Be_i at the 30° P-core Shockley partial in InP (F-43m) (Burgers vector 1/6⟨112⟩, line along ⟨110⟩, glide plane (111), core structure: glide set, with its core atoms paired along the line, one defect per 16.7 Å of line) was studied in r²SCAN, where its dNN(Be), bulk, q = +2 equals 2.22 Å and its Löwdin charge of Be in the bulk, charge state +2 equals 1.46 e.
Be on Ga's site at the threading edge (a-type) dislocation in GaN (P63mc) (Burgers vector 1/3⟨11-20⟩, line along [0001], glide plane (1-100), core structure: 5/7 ring, one defect per 10.4 Å of line) was studied in r²SCAN, where its dNN(Be), bulk, q = -1 equals 1.83 Å and its Löwdin charge of Be in the bulk, charge state -1 equals 1.56 e.